Calculated properties

We ran r²SCAN+rVV10 on the reaction P(SiH3)3(g) → P(SiH3)2* + SiH3* (dissociative adsorption) at two bonded surface atoms (bare Si and bare Si) on Si(110) surface with all other surface sites capped by H (1.25 nm² simulation cell) (remark: not checked against measurements) and found that its binding energy before reaction (negative if bound) is -1.17 eV and its energy of the product relative to the separated reactants is -2.18 eV.